{"compound": "B2PSb", "space_group": "P3m1", "system": "(11-20) surface, 6.9 Å film", "method": "SevenNet-0 (machine-learned potential)", "surface formation energy [J/m2]": 0.64}
{"compound": "hexagonal cadmium(II) telluride", "space_group": "P6_3mc", "system": "(10-10) face, 7.9 Å slab", "method": "DFT-PBEsol", "electron affinity [eV]": 3.67, "observed": "CdTe (zinc blende, F-43m): electron affinity 4.28 eV (300 K)"}